[r2SCANh] Y16Mo15O48Se in P-1, triclinic: r2SCANh band gap = 0.88 eV
[r2SCAN, harmonic] Ca7SnGe16O40 in C2: softest optical mode frequency at the Γ point (r2SCAN, negative for an unstable mode) = 73 cm^-1, highest optical phonon frequency at the Gamma point calculated with r2SCAN without LO/TO splitting = 876 cm^-1, softest cell-doubling zone-boundary phonon in r2SCAN (imaginary frequencies given as negative) = 49 cm^-1, softest unstable phonon frequency calculated with the r2SCAN functional (negative, or 0 if there is none) = 0 cm^-1, upper limit of the r2SCAN phonon spectrum = 885 cm^-1, avg. phonon freq. (DFT, r2SCAN) = 397 cm^-1
[r2SCAN] SrCu2Se2 in Pnma, orthorhombic: magnetization M = 0.00 μ_B/atom
[r2SCANh] Hf7Zr(CN2)16 in C2, monoclinic: magnetization M = 0.00 μ_B/atom
[RPBE] YIrAl (101) surface in Pnma, orthorhombic: Ead of H using RPBE = -0.575 eV, RPBE Ead(CO) = -1.77 eV, RPBE adsorption energy of H relative to that of CO = 1.20 eV
[r2SCAN] PtAu in R-3m, rhombohedral (remark: 44% if the elements aren't told apart): fractional area of the dominant set of symmetry-equivalent faces on the Wulff polyhedron = 33 %
[HSE06] ordered Ga0.75Al0.25N in Pmn21, orthorhombic: computed bandgap = 3.82 eV; vs experiment: Ga0.75Al0.25N (alloy, amorphous): optical gap = 4.1 eV (film, from transmission cutoff near 300 nm, UV-visible transmission)
[r2SCAN] La2Pd5Cu5 (001) surface in Pmmm, orthorhombic: surface energy σ = 1.46 J/m²
[RPBE] AgInTe2 in I-42d, (110) surface: Ead of O using RPBE = 1.80 eV, RPBE Ead(CO) = 0.00 eV, RPBE adsorption energy of O relative to that of CO = 1.80 eV
[r2SCAN, with a core hole] MgCdTeSe in R3m, rhombohedral, element: Cd: average Cd 3d5/2 binding energy (core-hole method) = 404.69 eV, site-to-site spread in Cd 3d5/2 binding energy (max − min) = 0.00 eV
[r2SCAN] Zr4Rh2N in Fd-3m, cubic: γ (most stable face and termination, N-rich limit) = 1.77 J/m², work function of the most stable termination of the lowest-energy surface in the N-rich limit = 2.96 eV
[an optimally tuned hybrid (PBE-based, with a spin-orbit correction)] HfSe2 in R-3m, rhombohedral: computed energy difference ΔEg between the smallest direct and fundamental band gaps using the optimally tuned (OT) hybrid = 1.08 eV